DFT-r2SCAN predicts that Nd₂O₂S(10-11) (space group P-3m1) (6.0 Å slab) (remark: doubtful: the cell isn't fully relaxed) has a surface energy per unit area of 0.82 J/m².
DFT-r2SCAN predicts that ordered Sr₀.₅Ca₀.₅Te₂(100) (space group P4/nbm) (6.8 Å slab) has a surface energy per unit area of 0.39 J/m².
DFT-HSE06 predicts that substitutional Ga on the Zn site in CaMgZn₂Al₂ (space group P-3m1) (1 in every 12 substituted) has an energy of substitution of -0.31 eV.
DFT-r2SCAN gives Si substituting for Al (site 3 of 4) in NiCu3Al2 (space group P3m1) (6.25% Si) a DOS spin polarization near EF of -17.89 % and a highest spin magnetic moment among all atomic sites of 0.555 μ_B.